With PBEsol, at 300 K with vibrations, we obtain for NiP₃Si₂ (space group Cc) a finite-temperature volume V at 300 K (DFT-PBEsol, vibrations included) of 17.15 Å^3/atom.